Crystal & Space group & System & Functional & Ballistic conductance per area (across the (111) plane) [×10¹⁵ S/m²] \\
\hline
Sr2Pd3P3 & Immm, no. 71 & r2SCAN-relaxed structure, a < b < c & hybrid DFT (HSE06) & 0.316 \\